DFT results

According to PBEsol, orthorhombic CsK3Sc4Te8 (#44) has a volume of 32 Å³/atom.

According to r²SCAN, monoclinic CaCuGa2Sn (#5) has a volume of 20 Å³/atom.

At the r²SCAN level, a (001)-oriented orthorhombic Sc6Ru5Ag surface (#71) (20.2 Å thin film) shows a mean distance to the nearest neighbour of 2.740 Å, a distance between the film's outermost nuclei of 18.30 Å and a shortest distance between two atoms of 2.689 Å.

At the PBEsol+D3 level, a neutral In vacancy defect (Vac_In) (site 3 of 6) in trigonal In6Ga2Te3Se5 (#156) (48-atom supercell) (remark: doubtful) shows a net spin moment of the cell of 0.478 μB and a largest spin moment on one atom of 0.049 μB.

At the HSE06 level, a S-on-O substitution (S_O) in rutile VO2 (#136) (1 out of 16) (remark: doubtful: it includes the strain energy of another functional's geometry) shows a substitution energy of 2.0 eV.

At the HSE06 level, a (11-20)-oriented rhombohedral Ca2AsI surface (#166) (10.8 Å thin film) shows an electron affinity of 2.4 eV.

At the MN12-SX level, hexagonal Y3Au2Al3 (#189) shows a density of states within about 0.4 eV of the Fermi level of 0.505 states/eV per atom.

Measurements on the (0001) surface of Co (P63/mmc) find a work function of 5.2 eV (single crystal, (0001) face, angle-resolved photoemission). According to r²SCAN, a (0001)-oriented alpha-Co surface (#194) (13.9 Å thin film) has a work function of 5.0 eV.

At the r²SCAN level, a Co-on-vanadium substitution (Co_V) in tetragonal MgV2O4 (#141) (1 out of 8) (remark: doubtful: the reference from which the result counts may be unsound) shows a substitution energy of 2.9 eV.

According to HSE06, tetragonal Ni12Sn3Sb (#123) has a density of states within about 0.4 eV of the Fermi level of 0.290 states/eV per atom.

At the HSE06 level, a neutral Sc-on-Cu antisite (site 3 of 3) in MgSc6Cu5 (Cmmm) (36-atom cell) shows a density of states within about 0.4 eV of the Fermi level of 0.597 states/eV per atom.

According to PBEsol, triclinic KAgReBr3Cl3 (#1) (remark: doubtful) has a hole mass (harmonic mean over directions) of 2.396 m_e.

According to PBEsol, a neutral Sn vacancy defect (Vac_Sn) in monoclinic ZnAl2SnN4 (#6) (32-atom supercell) (remark: doubtful: the moment doesn't fit the electron count, so bands are partly filled on this k-mesh) has a net spin moment of the cell of 3.569 μB and a largest spin moment on one atom of 0.766 μB.

At the r2SCAN+rVV10 level, the (10-10) surface of FePt2 (P-62m) (19.1 Å film) shows a calculated band gap of 0.0 eV.

At the HSE06 level, a Cl-on-I substitution (Cl_I) in a sheet of Au2BrI (1 out of 9) (remark: doubtful) shows an ionization energy of 5.6 eV.

At the HSE03 level, the (100) surface of OsSbTe (P21/c) (12.1 Å film) shows an ionization energy of 5.0 eV.

At the LDA level, CaMgLa2 (P4/mmm) (remark: doubtful: it includes the strain energy of another functional's geometry) shows an energy of formation of 0.1 eV/atom.

According to HSE06, trigonal Tl2Po (#143) has a calculated widest gap near the Fermi level of 0.244 eV and a calculated gap between filled and empty levels of 0.244 eV.

At the HSEsol level, a (100)-oriented orthorhombic In2Sn5 surface (#71) (8.4 Å thin film) (remark: doubtful: it includes the strain energy of another functional's geometry) shows a surface energy of 0.4 J/m2.

According to MACE-MPA-0 (machine-learned potential), a (11-20)-oriented rhombohedral LaRhCuZn surface (#160) (8.5 Å thin film) has a surface energy of 1.0 J/m2.

At the r²SCAN level, a (11-20)-oriented trigonal Ca2Ni3CuSi2 surface (#156) (6.0 Å thin film) shows a mean distance to the nearest neighbour of 2.414 Å, a distance between the film's outermost nuclei of 4.418 Å and a shortest distance between two atoms of 2.232 Å.

According to r2SCAN+rVV10, a (010)-oriented monoclinic NaMn3O6 surface (#12) (12.6 Å thin film) has an electron affinity of 4.2 eV.

According to r²SCAN, Nb2Mn3Rh (P63/mmc) has a lattice constant a of 4.747 Å and a lattice constant c of 8.298 Å.

According to HSE06, a (100)-oriented tetragonal SrCuGa2Al surface (#119) (6.3 Å thin film) has a work function of 3.5 eV.

At the HSEsol level, triclinic Mg8O2AsS5 (#1) (small pair separation) shows a calculated widest gap near the Fermi level of 2.110 eV and a calculated gap between filled and empty levels of 2.110 eV.

According to r²SCAN, tetragonal TaIr (#123) has a density of states within about 0.2 eV of the Fermi level of 0.701 states/eV per atom and a mean Fermi velocity of 6.607 10⁵ m/s.

At the r2SCAN-L level, Ga3AlB4N8 (Cm) shows a calculated widest gap near the Fermi level of 2.496 eV and a calculated gap between filled and empty levels of 2.496 eV.

At the PBEsol level, a neutral P vacancy defect (Vac_P) in tetragonal Ga3N2P (#119) (30-atom cell, μ_i = μ_i(pure element)) shows a defect formation energy of 0.3 eV.

According to MACE-MPA-0 (machine-learned potential), a (001)-oriented tetragonal K2UO4 surface (#139) (19.8 Å thin film) has a surface energy of 0.2 J/m2.

At the HSE06 level, a (100)-oriented tetragonal TaRuRhGa surface (#119) (4.1 Å thin film) shows a work function of 4.4 eV.

At the HSE06+D3(BJ) level, trigonal PtSeS (#156) (remark: doubtful: it includes the strain energy of another functional's geometry) shows an energy of mixing from PtS2 and PtSe2 in the P-3m1 structure of 12.39 meV/atom.

According to PBEsol, a neutral Ge-on-Te antisite (Ge_Te) (next to 3 Sb) in a sheet of GeSb2Te4 (28-atom supercell) (remark: doubtful) has a work function of 5.1 eV.